With DD-PBE0 on HSE06 geometries, we obtain for F on O's site in hexagonal La2O3 in P-3m1 (charge 0, spin 1/2, on the O site with 6 La at a mean 2.73 Å, about C3v symmetry, nucleus: La with 7 O at 2.31 to 2.76 Å, 3.97 Å from the atom with the most spin, mean of 3 alike) (remark: hardly checked against measurements for such a metal; this charge is never the stable one; the defect's images may have set the spin's place; the orbital term is left out, and may be large; the isotropic part lacks core polarization) an isotropic ¹³⁹La hyperfine coupling a of 14.5 MHz and an axial ¹³⁹La hyperfine coupling b (A∥ = a + 2b) of 0.29 MHz.